Calculations on F interstitial in low-density amorphous InGaZnO4 (5.53 g/cm³) (charge -1, as a fluoride ion, with F bonded to Zn at 1.96 Å, Zn at 2.09 Å, Zn at 2.18 Å) with DFT (r2SCAN) (remark: a learned potential made the glass) yield an ω_max of the defect (harmonic, host fixed) of 391 cm⁻¹ and a Bader effective charge of that F of -0.80 e.